Computed values

1. CdAg2GeSeTe3 in Cm, (010) slab, 8.8 Å thick: GGA-PBEsol surface energy 0.37 J/m²